Calculated properties

Formula  Symmetry  Case  Method  Remark  Result
NbP  I4₁md  freestanding (100) thin film (t = 0.67 nm), at 300 K, for charge transport in the [001] direction in a slab of 4 atomic planes  PBEsol on rescaled r²SCAN geometries  not checked against measurements  ballistic conductance per unit width at E − EF = -0.2 eV 1.46 G₀/nm; ballistic conductance per unit width at E − EF = -0.1 eV 1.69 G₀/nm; ballistic conductance per unit width at E − EF = +0.1 eV 3.06 G₀/nm; ballistic conductance per unit width at E − EF = +0.2 eV 2.82 G₀/nm
CoSi  P213  free-standing 0.62 nm thick (110) film, 12 atomic layers, both faces Si-terminated and cut 0.58 Å above the next Co/Si layer, 300 K, current along [1-10]  RPBE on rescaled r²SCAN geometries  not checked against measurements; functionals differ widely on its moments  conductance per unit width in the ballistic limit 2.77 G₀/nm; Sharvin conductance per unit cross section GSh/A 0.341 ×10¹⁵ S/m²; ballistic conductance per unit area relative to bulk 4.52; σ/σ_bulk (same constant τ) 5.39; relative contribution of the majority spin channel to the total ballistic conductance 69 %
TiSi₂  Fddd  freestanding (111) thin film (t = 1.98 nm), a < b < c setting, 32 atomic planes, Si-terminated top and bottom, as-cut spacing of 0.28 Å to the next Si plane, 300 K, I ∥ [101̄]  PBEsol on rescaled r²SCAN geometries  not checked against measurements; partly reconstructed from the ideal cut  ballistic conductance per unit width at E − EF = -0.2 eV 11.9 G₀/nm; ballistic conductance per unit width at E − EF = -0.1 eV 12.0 G₀/nm; ballistic conductance per unit width at E − EF = +0.1 eV 9.33 G₀/nm; ballistic conductance per unit width at E − EF = +0.2 eV 8.80 G₀/nm
MoP  P6̄m2  freestanding (101̄0) thin film (t = 1.68 nm), 12-atomic-layer slab, asymmetrically terminated, topmost layer P, 300 K, J ∥ [12̄10]  PBEsol + non-self-consistent spin-orbit coupling on rescaled r²SCAN geometries  not checked against measurements  conductance per unit width in the ballistic limit 11.4 G₀/nm; Sharvin conductance per unit cross section GSh/A 0.529 ×10¹⁵ S/m²; ballistic conductance per unit area relative to bulk 0.843; σ/σ_bulk (same constant τ) 0.595
RhAl  Pm3̄m  freestanding (110) thin film (t = 1.05 nm), at 300 K, for charge transport in the [001] direction in a slab of 5 atomic planes  r2SCAN meta-GGA  not checked against measurements  conductance per unit width in the ballistic limit 9.03 G₀/nm; Sharvin conductance per unit cross section GSh/A 0.664 ×10¹⁵ S/m²; ballistic conductance per unit area relative to bulk 1.42; σ/σ_bulk (same constant τ) 1.24
NiSi2  Fm-3m  free-standing 1.71 nm thick (110) film, 9 atomic layers, 300 K, current along [001]  r2SCAN meta-GGA  not checked against measurements  ballistic conductance per unit width at E − EF = -0.2 eV 9.36 G₀/nm; ballistic conductance per unit width at E − EF = -0.1 eV 10.3 G₀/nm; ballistic conductance per unit width at E − EF = +0.1 eV 12.3 G₀/nm; ballistic conductance per unit width at E − EF = +0.2 eV 12.8 G₀/nm
NiAl  Pm-3m  free-standing 3.04 nm thick (110) film, 15 atomic layers, with 8.6 F atoms/nm² adsorbed in an ordered layer on the top face, 300 K, current along [1-10]  r2SCAN meta-GGA  not checked against measurements  conductance per unit width in the ballistic limit 32.8 G₀/nm; Sharvin conductance per unit cross section GSh/A 0.836 ×10¹⁵ S/m²; ballistic conductance per unit area relative to bulk 0.814; σ/σ_bulk (same constant τ) 0.676; ballistic conductance relative to the clean film along the same crystal direction 0.935
NbAs  I4₁md  freestanding (001) thin film (t = 1.77 nm), 12 atomic planes, different top and bottom terminations (top: Nb), ordered array of 8.3 H adatoms per nm² on the upper surface, at 300 K, current flow in the better-conducting in-plane ⟨100⟩ direction  PBEsol + non-self-consistent spin-orbit coupling on rescaled r²SCAN geometries  not checked against measurements; functionals differ widely on its moments  conductance per unit width in the ballistic limit 7.96 G₀/nm; Sharvin conductance per unit cross section GSh/A 0.352 ×10¹⁵ S/m²; ballistic conductance per unit area relative to bulk 7.58; σ/σ_bulk (same constant τ) 6.11
IrAl  Pm3̄m  freestanding (110) thin film (t = 0.64 nm), 3 atomic planes, ordered array of 7.9 N adatoms per nm² on the upper surface, at 300 K, current flow in the [11̄0] direction  PBEsol + non-self-consistent spin-orbit coupling on rescaled r²SCAN geometries  not checked against measurements  ballistic conductance per unit width at E − EF = -0.2 eV 5.57 G₀/nm; ballistic conductance per unit width at E − EF = -0.1 eV 5.28 G₀/nm; ballistic conductance per unit width at E − EF = +0.1 eV 4.62 G₀/nm; ballistic conductance per unit width at E − EF = +0.2 eV 3.44 G₀/nm
CoAl  Pm3̄m  freestanding (110) thin film (t = 1 nm), at 300 K, for charge transport in the [001] direction in a slab of 5 atomic planes  r²SCAN on rescaled PBEsol geometries  not checked against measurements  conductance per unit width in the ballistic limit 10.6 G₀/nm; Sharvin conductance per unit cross section GSh/A 0.826 ×10¹⁵ S/m²; ballistic conductance per unit area relative to bulk 1.99; σ/σ_bulk (same constant τ) 1.53
MoSi₂  I4/mmm  freestanding (110) thin film (t = 0.68 nm), at 300 K, for charge transport in the [11̄0] direction in a slab of 3 atomic planes  PBEsol + non-self-consistent spin-orbit coupling on rescaled r²SCAN geometries  not checked against measurements  conductance per unit width in the ballistic limit 5.64 G₀/nm; Sharvin conductance per unit cross section GSh/A 0.645 ×10¹⁵ S/m²; ballistic conductance per unit area relative to bulk 5.33; σ/σ_bulk (same constant τ) 4.01
Al3Sc  Pm-3m  free-standing 0.72 nm thick (110) film, 5 atomic layers, both faces Al-terminated, with 4.2 N atoms/nm² adsorbed in an ordered layer on the top face, 300 K, current along [1-10]  RPBE on rescaled r²SCAN geometries  not checked against measurements  ballistic conductance per unit width at E − EF = -0.2 eV 3.08 G₀/nm; ballistic conductance per unit width at E − EF = -0.1 eV 3.61 G₀/nm; ballistic conductance per unit width at E − EF = +0.1 eV 3.38 G₀/nm; ballistic conductance per unit width at E − EF = +0.2 eV 3.24 G₀/nm
VSi₂  P6₂22  freestanding (101̄0) thin film (t = 0.35 nm), 5 atomic layers, symmetric Si termination, as-cut d12 = 0.64 Å to the subsurface Si layer, T = 300 K, I ∥ [0001]  r2SCAN meta-GGA  not checked against measurements; magnetic here, unlike the bulk, perhaps spuriously; functionals differ widely on its moments  ballistic conductance per unit width at E − EF = -0.2 eV 2.98 G₀/nm; ballistic conductance per unit width at E − EF = -0.1 eV 3.28 G₀/nm; ballistic conductance per unit width at E − EF = +0.1 eV 3.40 G₀/nm; ballistic conductance per unit width at E − EF = +0.2 eV 3.17 G₀/nm
Ir  Fm3̄m  freestanding (110) thin film (t = 0.68 nm), 5 atomic planes, ordered array of 9.5 Cl adatoms per nm² on the upper surface, at 300 K, current flow in the [001] direction  PBEsol on rescaled r²SCAN geometries  not checked against measurements; functionals differ widely on its moments; the adsorbed atoms are so close that they probably repel and overlap  conductance per unit width in the ballistic limit 10.4 G₀/nm; Sharvin conductance per unit cross section GSh/A 1.19 ×10¹⁵ S/m²; ballistic conductance per unit area relative to bulk 0.580; σ/σ_bulk (same constant τ) 0.253; ballistic conductance relative to the clean film along the same crystal direction 0.790
Mo3Al  Pm-3n  free-standing 0.93 nm thick (100) film, 7 atomic layers, both faces Al/Mo-terminated, 300 K, current along the more conductive in-plane <100> axis  PBEsol + non-self-consistent spin-orbit coupling on rescaled r²SCAN geometries  not checked against measurements  ballistic conductance per unit width at E − EF = -0.2 eV 7.69 G₀/nm; ballistic conductance per unit width at E − EF = -0.1 eV 7.72 G₀/nm; ballistic conductance per unit width at E − EF = +0.1 eV 6.66 G₀/nm; ballistic conductance per unit width at E − EF = +0.2 eV 7.26 G₀/nm
RuAl  Pm3̄m  freestanding (110) thin film (t = 2.95 nm), 14 atomic planes, ordered array of 7.9 O adatoms per nm² on the upper surface, at 300 K, current flow in the [001] direction  PBEsol on rescaled r²SCAN geometries  not checked against measurements; functionals differ widely on its moments  ballistic conductance per unit width at E − EF = -0.2 eV 46.1 G₀/nm; ballistic conductance per unit width at E − EF = -0.1 eV 46.6 G₀/nm; ballistic conductance per unit width at E − EF = +0.1 eV 42.3 G₀/nm; ballistic conductance per unit width at E − EF = +0.2 eV 39.5 G₀/nm
Rh  Fm3̄m  freestanding (100) thin film (t = 1.14 nm), at 300 K, for charge transport in the [001] direction in a slab of 6 atomic planes  r2SCAN meta-GGA  not checked against measurements  conductance per unit width in the ballistic limit 27.8 G₀/nm; Sharvin conductance per unit cross section GSh/A 1.88 ×10¹⁵ S/m²; ballistic conductance per unit area relative to bulk 0.793; σ/σ_bulk (same constant τ) 0.617
Al  Fm3̄m  freestanding (110) thin film (t = 0.42 nm), at 300 K, for charge transport in the [001] direction in a slab of 3 atomic planes  r2SCAN meta-GGA  not checked against measurements  ballistic conductance per unit width at E − EF = -0.2 eV 6.64 G₀/nm; ballistic conductance per unit width at E − EF = -0.1 eV 6.71 G₀/nm; ballistic conductance per unit width at E − EF = +0.1 eV 6.78 G₀/nm; ballistic conductance per unit width at E − EF = +0.2 eV 6.84 G₀/nm
Ta  Im3̄m  freestanding (110) thin film (t = 3.04 nm), at 300 K, for charge transport in the [001] direction in a slab of 13 atomic planes  r2SCAN meta-GGA  not checked against measurements; a lower magnetic state may have been missed  ballistic conductance per unit width at E − EF = -0.2 eV 70.4 G₀/nm; ballistic conductance per unit width at E − EF = -0.1 eV 67.4 G₀/nm; ballistic conductance per unit width at E − EF = +0.1 eV 61.8 G₀/nm; ballistic conductance per unit width at E − EF = +0.2 eV 57.7 G₀/nm
TiN  Fm3̄m  freestanding (111) thin film (t = 0.37 nm), conduction along [12̄1] at 300 K, 3 layers of atoms, each face ending in titanium  RPBE on rescaled r²SCAN geometries  not checked against measurements  conductance per unit width in the ballistic limit 5.96 G₀/nm; Sharvin conductance per unit cross section GSh/A 1.25 ×10¹⁵ S/m²; ballistic conductance per unit area relative to bulk 0.993; σ/σ_bulk (same constant τ) 0.355; percentage of ballistic conductance from the spin channel that dominates transport 50 %
CuAl₂  I4/mcm  freestanding (110) thin film (t = 0.57 nm), 5 atomic layers, symmetric Al termination, as-cut d12 = 1.35 Å to the subsurface Al layer, T = 300 K, I ∥ [001]  PBEsol on rescaled r²SCAN geometries  not checked against measurements  conductance per unit width in the ballistic limit 6.88 G₀/nm; Sharvin conductance per unit cross section GSh/A 0.940 ×10¹⁵ S/m²; ballistic conductance per unit area relative to bulk 0.822; σ/σ_bulk (same constant τ) 0.495
W  Im3̄m  freestanding (110) thin film (t = 0.67 nm), 3 atomic planes, ordered array of 7 F adatoms per nm² on the upper surface, at 300 K, current flow in the [11̄1̄] direction  r2SCAN meta-GGA  not checked against measurements  ballistic conductance per unit width at E − EF = -0.2 eV 10.1 G₀/nm; ballistic conductance per unit width at E − EF = -0.1 eV 8.34 G₀/nm; ballistic conductance per unit width at E − EF = +0.1 eV 7.49 G₀/nm; ballistic conductance per unit width at E − EF = +0.2 eV 8.36 G₀/nm
WC  P6̄m2  freestanding (0001) thin film (t = 2.98 nm), conduction along [11̄00] at 300 K, 21 layers of atoms, each face ending in tungsten  r2SCAN meta-GGA  not checked against measurements  ballistic conductance per unit width at E − EF = -0.2 eV 14.9 G₀/nm; ballistic conductance per unit width at E − EF = -0.1 eV 13.4 G₀/nm; ballistic conductance per unit width at E − EF = +0.1 eV 9.77 G₀/nm; ballistic conductance per unit width at E − EF = +0.2 eV 8.91 G₀/nm
Nb  Im3̄m  freestanding (111) thin film (t = 0.67 nm), at 300 K, for charge transport in the [101̄] direction in a slab of 7 atomic planes  PBEsol on rescaled r²SCAN geometries  not checked against measurements; functionals differ widely on its moments  conductance per unit width in the ballistic limit 6.00 G₀/nm; Sharvin conductance per unit cross section GSh/A 0.700 ×10¹⁵ S/m²; ballistic conductance per unit area relative to bulk 0.366; σ/σ_bulk (same constant τ) 0.211